formula  space group  system  method  remark  result
Nb  Im-3m  Ag migration by the vacancy mechanism, on Nb's site, paired with a vacancy of Nb  optB86b-vdW on r2SCAN geometries  not checked against measurements  barrier to long-range 3D migration 0.84 eV; peak energy of the highest impurity–vacancy exchange step, measured from the most strongly bound impurity–vacancy pair 0.84 eV; binding energy of the solute–vacancy pair (positive values mean binding) 0.19 eV
non-crystalline Al$_{2}$O$_{3}$ confined between the (001) faces of two TaN electrodes  -  Al atom (bonded to 5 O at 1.82 to 2.05 Å; 3.1 Å into the amorphous Al2O3 from the electrode's outer plane) in a stack  LAK ΔSCF on r2SCAN geometries  atoms' shifts narrowly missed their lab check; one small model of the interface; the stack has a lower, rebuilt form; the oxide's binding energies are probably too high  Al 2p BE (vs. E$_{F}$, calibrated to one measured line) 76.68 eV
Si(100)-(2×1), with one NH2 and one H on each dimer, and every NH2 on the same side of the row  -  etch step (*Si)2(*SiH)Si(NH2) + HBr(g) → (*Si)2SiBr(NH2) + *SiH2 (HBr breaking the Si-Si dimer bond), 1.18 nm² cell  r2SCAN+rVV10  not checked against measurements; a proton is already shared or passed in the adsorbed state  initial-state adsorption energy E$_{ad}$ (negative for binding) -1.07 eV
V_O with added H near the a-HfO$_{2}$/a-SiO$_{2}$ interface  -  z = 2.0 Å into amorphous HfO$_{2}$, with z = 0 at interface 1  TASK  one site in one model; the passivant doesn't stay bonded at the defect; a nearby site is lower; a lower state of another sort isn't counted; includes a wider rearrangement of the stack; the same calculation in HSE06 missed its lab check  (+3/+1) charge transition level above the VBM of amorphous HfO$_{2}$ 1.80 eV
single Cl-for-O substitution in amorphous-phase Ga$_{2}$O$_{3}$  -  -  DFT (r2SCAN)  a learned potential made the glass; not checked against measurements  standard deviation over sites of the Fermi level, counted upwards from the conduction band minimum, at which the ion takes two electrons and parts into a neutral O vacancy and a distant ion (charge +1) 0.19 eV
gas-phase protolysis Sc(Me-amd)3 + CH3OH → Sc(Me-amd)2(CH3O) + HMe-amd  -  HMe-amd: N,N'-dimethylacetamidine, Me-amd: N,N'-dimethylacetamidinate  r2SCAN-D4//ωB97X-D3(BJ)  the same calculation in ωB97M-V missed its lab check on activation energies; the saddle lies below the separated products  enthalpy of activation at 298 K (singlet pathway, from separated reactants) -61.0 kJ/mol
perovskite BaTiO$_{3}$ with 4 Ba replaced by Ca and 4 Ti by Hf in a supercell of 8 formula units  -  single quasirandom atomic arrangement, relaxed to σ$_{ij}$ = 0  HSE06 on r2SCAN+rVV10 geometries  not checked against measurements; the perovskite cell's tilts and polarity may come from its cation order  E − 0.5 E(perovskite BaTiO$_{3}$) − 0.5 E(perovskite CaHfO$_{3}$) 169.8 meV per formula unit
trimolybdenum silicide (Mo$_{3}$Si)  No. 223  chlorine trapped by the silicon vacancy, Cl adjacent to 12 Mo  DFT (r2SCAN)  -  closest Cl-Mo contact 2.49 angstrom; d(Cl–V_Si) with the vacancy at the nearest ideal Si site 0.44 angstrom
the reaction SiH3CH3* → SiH2CH3* + H* on Si-terminated PtSi(011) (axes b < a < c) precovered with 5.1 F per nm²  -  1.58 nm² cell  r2SCAN+rVV10//rev-vdW-DF2  the same calculation in rev-vdW-DF2 missed its lab check on clean surfaces' barriers; it binds differently on the clean surface  coverage-induced shift of the transition-state energy from its clean-surface value, both relative to the gas phase 0.01 eV
aqueous oxidation of the Si-Si bond of Si(OH)3-SiH2BH3⁻ (a cluster model of boron-doped silicon) by peracetic acid  -  multistep oxidation in 1 M etchant with 3 extra explicit solvent waters  LC-ωPBE-D3(BJ)/SMD//B3LYP-D4  this method missed its lab check; the change with temperature is unreliable  log10 of the pseudo-first-order Eyring rate constant per bond in s⁻¹ at 80 °C and 1 mol/L etchant -3.4
hydroxylated hexagonal La$_{2}$O$_{3}$(0001) (10.0 OH/nm²)  -  surface O atom (bonded to H and 3 La; donating an H bond to S; 0.7 Å below the adsorbate-free surface's top heavy atom) beside reacted H2S (split into SH (on La) and H (on O)), adsorbed at an areal density of 0.83/nm²  r2SCAN on r2SCAN+rVV10 geometries  one of several forms of this termination; the surface is metastable, as it has a lower form; other products may be lower; a little less sure, as it converged slowly  Q$_{Bader}$ of O (final state, incl. core-hole charge) -0.95 e
the reaction Mo(CH2CHCH2)4* → Mo(CH2CHCH2)3(CH2CHCH)* + H* on Mo(110) precovered with 11.4 H per nm²  -  1.75 nm² cell  rev-vdW-DF2  -  C–H distance in the transition state, breaking bond 1.59 angstrom; ν‡ (magnitude of the imaginary frequency, fixed slab) 793 cm⁻¹; net Bader charge on the adsorbate in the activated complex -1.49 e; zero-point vibrational energy correction to the forward reaction barrier 0.01 eV
a C vacancy near the interface of SiO2 on 4H-SiC(11-20)  -  0.7 Å into the 4H-SiC from interface 1, at a site bonded to 4 Si  DFT (r2SCAN)  one site in one model; includes a wider rearrangement of the stack; the same calculation in HSE06 missed its lab check  E(-1/-2) − E$_{V}$ in terms of the 4H-SiC valence band edge 2.57 eV
oxidation in water of the germanium–hydrogen bond of Ge(GeH$_{3}$)$_{3}$-H, a cluster representing germanium, by H$_{2}$SO$_{5}$  -  one-step oxidation by 1 molar preassociated etchant with 3 added explicit waters  ωB97M-V/SMD//B3LYP-D4  this method missed its lab check; probably too high, as this functional overestimates saddles with a long O-O bond  electronic energy of the transition state relative to the separated reactants (Ge-O forms, H-O forms, Ge-H breaks and O-O breaks) 70.2 kJ/mol
niobium(III) nitride (NbN)  No. 187  Pd$_{\mathrm{i}}$ migration  DFT (r2SCAN)  not checked against measurements  in-plane migration barrier, (001) plane 2.12 eV; E$_{m}$ (3D), upper bound 2.62 eV; transition-state solution energy of Pd, highest saddle, vs. elemental bulk Pd 13.29 eV
Nb at the (21-31) twin boundary in hcp Ru  -  substituting on the most compressed Ru site, one solute atom per 0.93 nm²  DFT (r2SCAN)  this method missed its lab check  E$_{seg}$ vs. substitutional solute in bulk Ru (E$_{seg}$ < 0: segregation favored) 0.16 eV
ZrSi2  Cmcm  He migration by the interstitial mechanism  RPBE on rescaled r2SCAN geometries  not checked against measurements; reaching this path from the most stable site may cost more  [001] migration barrier ΔE$_{mig}$ without zero-point vibrational energy (ZPVE) 1.23 eV; activation energy for migration parallel to [001] including r2SCAN zero-point energy 1.19 eV
InAl3As4  P-43m  Co on Al's site, an ordered alloy  r2SCAN with HSE06 band edges  less sure for a partly filled d or f shell; this method missed its lab check  (0/+) level relative to the valence band maximum 0.23 eV; (0/+) level's depth below the conduction band minimum 1.92 eV; (-/0) level relative to the valence band maximum 0.54 eV; (-/0) level's depth below the conduction band minimum 1.61 eV
amorphous InGaZnO_x (In/Ga/Zn molar ratio 1/3/6)  -  O atom (bonded to 2 Ga and 2 Zn; 2.59 Å from the defect) at an O vacancy holding one H (charge -1; as H on metal; the missing O was bonded to 1 Ga and 3 Zn; nearest metals Zn at 1.7 Å, Ga at 1.8 Å, Zn at 2.1 Å, Zn at 2.1 Å and Ga at 3.4 Å)  HSE06 on r2SCAN geometries  such values missed their lab check; a learned potential made the glass; it may ionize in a larger cell; metals trap two of the electrons, and in HSE06 such forms are almost never as stable as charge +1  ¹⁷O quadrupole coupling constant (C_Q) -2.53 MHz
BaZrO$_{3}$ (perovskite, 8 f.u.) with Ba-for-Zr substitution (×1) and O vacancy (×1)  -  lowest-energy configuration found, zero stress, space group P1, pseudocubic axes with a ≤ b ≤ c  DFT (LDA)  the same calculation in r2SCAN+rVV10 missed its lab check; the cell is polar, so this may be a frozen ferroelectric's response  ω$_{soft}$ (E ∥ a) 229 cm⁻¹; frequency of the b-polarised soft phonon 199 cm⁻¹; soft-mode frequency ω$_{s}$ in the c direction 194 cm⁻¹; relative contribution of the soft mode to the lattice dielectric constant along a 0.14; soft-mode fraction of the ionic dielectric tensor component ε$_{ion}$,bb 0.20; soft-mode fraction of the ionic dielectric constant along c 0.22
gallium zinc oxide (amorphous, 1 Ga per 5 Zn)  -  Zn atom (neighbours O at 1.80, 1.84 and 2.06 Å; nearest metal Ga at 2.75 Å; 2.06 Å from the defect) at an O vacancy (charge +2; the missing O was bonded to 1 Ga and 3 Zn; nearest metals Ga at 2.0 Å, Zn at 2.1 Å, Zn at 2.6 Å, Zn at 2.7 Å and Ga at 3.2 Å)  LAK ΔSCF on r2SCAN geometries  not checked against measurements; a learned potential made the glass; without the cell's charged background, about 0.2 eV higher per unit of positive charge  ΔE$_{B}$(Zn 2p) with respect to the pristine-film Zn average 1.50 eV
iridium (Ir)  No. 225  Rh diffusion by exchange with a vacancy, replacing iridium, with an iridium-site vacancy as its partner  optB86b-vdW on r2SCAN geometries  not checked against measurements  barrier to long-range 3D migration 2.57 eV; peak energy of the highest impurity–vacancy exchange step, measured from the most strongly bound impurity–vacancy pair 2.24 eV; binding energy of the solute–vacancy pair (positive values mean binding) 0.01 eV
monoclinic zirconium(IV) oxide  -  nearest-neighbor Si$_{\mathrm{Zr}}$–Mg$_{\mathrm{Zr}}$ pair, charge -2, C1 symmetry, local vibrational mode: the 3rd highest of 3, mainly a stretch of O-Si  DFT (r2SCAN)  its lab check passed, but had no case like this; the structure may be metastable in r2SCAN  harmonic vibrational wavenumber 874 cm⁻¹; harmonic wavenumber for ²⁸Si → ³⁰Si isotopic substitution at the Si atom of the defect 868 cm⁻¹; harmonic vibrational frequency with ¹⁸O substituted for ¹⁶O at an O site 1.65 Å from the defect Si atom 846 cm⁻¹
wurtzite gallium mononitride  No. 186  nearest-neighbor Ge$_{\mathrm{Ga}}$–Ca$_{\mathrm{Ga}}$ pair, charge +1, spin 1/2, about C1 symmetry, nucleus: N with 4 Ga at 1.92 to 1.96 Å, 2.88 Å from the atom with the most spin  DD-PBE0 on HSE06 geometries  -  isotropic part of the nitrogen-14 hyperfine tensor 3.52 MHz; nitrogen-14 anisotropic hyperfine parameter (A∥ − a)/2 3.68 MHz; quadrupolar coupling constant C$_{Q}$ for nitrogen-14 0.31 MHz; Voronoi spin population of the atom 0.066 electrons
cassiterite (tin(IV) oxide)  -  Co$_{\mathrm{Sn}}$, charge-neutral, 1 unpaired spin  r2SCAN + T-matrix  not checked against measurements; leaves out scattering by the defect's spin or reorientation  lowest phonon resonance frequency (sharp or broad resonance) in the scattering phase shifts 4.5 THz
monoclinic hafnium(IV) oxide  -  W$_{\mathrm{i}}$, net spin moment: 0 μB for charge 0, 1 μB for charge -1  DFT (r2SCAN)  the spin is unsure; a lower electronic state was found; such values missed their lab check  Franck–Condon relaxation energy in charge state 0 after a vertical transition from charge state -1 0.95 eV; Huang–Rhys S of the final charge state 0 after a vertical transition at the geometry of charge state -1 34; effective phonon energy ħΩ in charge state 0, along the 0/-1 configuration coordinate 22 meV; effective phonon energy ħΩ in charge state -1, along the 0/-1 configuration coordinate 20 meV
amorphous InGaZnO_x (In/Ga/Zn molar ratio 2/1/1)  -  O atom (neighbours Ga at 1.98 Å (which has 3 O), In at 2.17 Å (5 O), Zn at 2.17 Å (3 O), In at 2.21 Å (6 O); 2.8 Å from the defect) at an O vacancy with one H 3.4 Å away (charge 0; as H on metal; the missing O was bonded to 3 In and 1 Zn; the metals nearest to the vacant site are Ga at 1.7 Å, In at 1.8 Å, In at 2.3 Å, Zn at 2.9 Å and In at 3.6 Å)  DFT (r2SCAN)  a learned potential made the glass; this form is never the stable one in HSE06  s-projected atomic spin population (PAW sphere) 0.008 electrons; p contribution to the atom's net spin in its projector augmented-wave (PAW) sphere 0.057 electrons
a Si vacancy with added 3 H near the interface of Si4O5N2 on Si(001)  -  1.0 Å into the Si from interface 1  DFT (r2SCAN)  one site in one model; the same calculation in HSE06 missed its lab check  thermodynamic transition level ε(+1/0) relative to the Si valence band maximum 0.28 eV
indium zinc oxide (amorphous, 1 In per 3 Zn)  -  O atom (bonded to 1 In and 3 Zn; 3.63 Å from the defect) at interstitial H (charge +1; as a hydroxyl; nearest metals Zn at 2.3 Å, Zn at 2.4 Å, Zn at 2.5 Å, Zn at 2.8 Å and In at 3.3 Å)  DFT (r2SCAN)  not checked against measurements; a learned potential made the glass; includes a lasting rearrangement of the glass; without the cell's charged background, about 0.2 eV higher per unit of positive charge; with the core hole its sign may differ  O 1s XPS binding energy shift (initial-state approximation) referenced to the mean of all O sites in the defect-free film 0.02 eV; initial-state oxygen 1s core-electron binding energy minus that of the same atom without the defect 0.11 eV
Cp adsorbed on Pt(111)  -  -  RPBE//rev-vdW-DF2  the same calculation in rev-vdW-DF2 missed its lab check  ΔE$_{f}$ [CH$_{4}$(g)/H$_{2}$(g) reference] 5.93 eV
Pb-substituted SiGe (F-43m, 1.56% Pb occupancy on the Ge site, 3.7×10²⁰ cm⁻³)  -  ordered alloy phase, periodic dopants in the neutral charge state, undoped r2SCAN lattice vectors, spin-orbit effects omitted  TASK on r2SCAN geometries  not checked against measurements  host-band free-carrier count per dopant 0.00
gaseous AsMe2(NEt2)⁺  -  doublet, cation of: (diethylamino)dimethylarsine  ωB97X-D3(BJ)  -  Hirshfeld charge of the arsenic atom 0.41 e; Hirshfeld charge q(CH3) of each methyl ligand 0.09 e; net Hirshfeld charge on the diethylamide ligand 0.40 e; Hirshfeld spin population ρ$_{spin}$(As) 0.29; Hirshfeld ρ$_{s}$ per Me ligand 0.06; Hirshfeld α − β electron population on the N(CH₂CH₃)₂ ligand 0.59